Computed values

compound & space group & method & magnetization M [μ_B/atom] \\
\hline
FePdNi2 & Pmm2 & LDA & 1.15 \\